Calculated properties

With LDA, we obtain for ordered Zr0.5Ti0.5N(11-20) (P-6m2) (7.7 Å thin film) (remark: doubtful: it includes the strain energy of another functional's geometry) a surface energy of 2.87 J/m2. Calculations on KAgSb2S4 (C2) with PBEsol (remark: doubtful: the cell and its end members may not have kept one structure) yield an energy of mixing from KSbS2 and AgSbS2 in the C2/c structure of 41.11 meV/atom. Calculations on Fe2CoNi(1 1 0) (Pmmm) (8.1 Å thin film) with PBEsol yield a surface energy of 2.50 J/m2. Calculations on an ultrathin sheet of ordered Sb2Se1.5S1.5 (P2/m) (2 ML) with r2SCAN+rVV10 yield an ionization energy of 5.68 eV. Calculations on an ultrathin sheet of γ-InSe (thickness 1 layer) with PBE+D3(BJ) yield a mean electron mass of 0.18 m_e. Calculations on ordered PbMg2I5.5Br0.5 (Pm) with TPSS (remark: doubtful) yield a mean electron mass of 0.83 m_e. With r2SCAN, we obtain for a V_C× center in ordered Zr0.5Ti0.5HfCN (P4/mmm) (periodic cell with 32 atoms) a mean outward shift of the defect site's first shell of neighbours of 0.073 Å and a largest shift of a host atom of 0.110 Å. Calculations on ordered Mg0.5Zn0.5O(11-20) (P3m1) (9.9 Å thin film) with HSE06@PBE yield an electron affinity of 3.51 eV. Calculations on Ga2Al2NSb3 (P-4m2) with PET-OMAD-S (machine-learned potential) yield a volume of 23.4 Å³/atom. With PET-OMat-S+D3(BJ) (machine-learned potential), we obtain for AlGa3Te2Se2 (P3m1) a shear modulus (Hill average) of 17.06 GPa, a Young's modulus (Hill average) of 42.54 GPa, a highest zone-centre vibration of the computed cell of 382.5 cm⁻¹ and an energy of mixing from Ga2TeSe and Al2TeSe in the P-6m2 structure of -16.31 meV/atom. Calculations on GaBAs2 (R3m) with HSE03 yield a calculated smallest direct gap of 0.817 eV. Calculations on an ultrathin sheet of Sb2Te3 (R-3m) (3 ML) with PBE+D3 yield a calculated band gap of 0.23 eV. In experiments on bulk Sb2Te3 (tetradymite, R-3m), the band gap is 0.3 eV (298 K). Calculations on a F_i× center in LiAsF6 (R-3) (periodic cell with 32 atoms) with WC yield a net spin moment of the cell of 1 μB and a largest spin moment on one atom of 0.671 μB. With r2SCAN+SOC, we obtain for the (010) surface of Ta2Mo2AsP3 (Cm) (5.0 Å film) a density of states within about 0.2 eV of the Fermi level of 0.723 states/eV per atom. With r2SCAN, we obtain for fluorite-type NiSi2(1 1 0) (5.8 Å thin film) a density of states within about 0.2 eV of the Fermi level of 0.373 states/eV per atom. With PBEsol, we obtain for a C_i× center in Sn2Si4C5Ge (Cm) (36-atom simulation cell, with respect to the elemental phases) a defect formation energy of 3.65 eV. Calculations on Pb4SnSe5(11-20) (R-3m) (8.6 Å thin film) with PBEsol0 yield an electron affinity of 3.26 eV. With r2SCAN, we obtain for PdNiGe2 (Pmc2_1) a volume of 14.7 Å³/atom. With HSE06@PBE, we obtain for the (110) surface of BC2N (P2221) (5.1 Å film) a calculated smallest direct gap of 2.729 eV. Calculations on YSc5N6 (C2/m) with PET-OMat-S (machine-learned potential) yield a bulk modulus of 184 GPa. With PBEsol, we obtain for a neutral Ti-on-Zr antisite in ZrTiO4 (Pnc2) (24-atom cell, from the pure elements) a defect formation energy of 1.27 eV. Calculations on a Se_P center (next to 6 Os and 3 Zr) in ZrOsP (P31m) (1 of 9 replaced) with r2SCAN (remark: doubtful: the average over energy may be far from the value at the Fermi level itself, and can even change the other way) yield a density of states within about 0.4 eV of the Fermi level of 0.424 states/eV per atom. Calculations on a neutral Ir vacancy in IrO2 (P42/mnm) (24-atom cell, Ir-rich) with PBE (remark: doubtful: it includes the strain energy of another functional's geometry) yield a defect formation energy of 2.71 eV. Calculations on Fe(0 0 1) (Fm-3m) (5.5 Å thin film) with WC yield a density of states within about 0.2 eV of the Fermi level of 0.802 states/eV per atom, a spin polarisation near the Fermi level of -22.40 % and a largest spin moment on one atom of 2.538 μB. Calculations on SnGe2N4 (P2_1/m) with r2SCAN yield a shortest distance between two atoms of 1.832 Å. With PBEsol, we obtain for ThAgPO (P4/nmm) an energy of formation of -1.95 eV/atom. Calculations on ordered InTe0.5Se0.25S0.25 (Pm) with PBE+D3(BJ) yield a volume of 31.8 Å³/atom. With PET-MAD-S 1.6 (machine-learned potential), we obtain for AuCuSn2 (P-3m1) an elastic constant C44 of 31.18 GPa. With PBEsol, we obtain for GaAlNP (P3m1) a volume of 15.4 Å³/atom. Calculations on Hf3CN2(0 0 1) (Immm) (19.3 Å thin film) with LDA yield a work function of 2.75 eV. With SevenNet-l3i5 (machine-learned potential), we obtain for pseudobrookite-type MgTi2O5(0 1 0) (9.8 Å thin film) a surface energy of 1.14 J/m2. Calculations on a (11-20) surface slab of ordered Mg0.5Zn0.5Se (thickness ≈ 8 Å, Te substituted for the outermost Se) with PBE+U yield an electron affinity of 3.50 eV.